{"compound": "CaCdSn2O6", "space_group": "Imm2", "system": "on the lattice of CaMgSn2O6", "method": "TASK", "calculated direct gap E_g,dir [eV]": 3.608}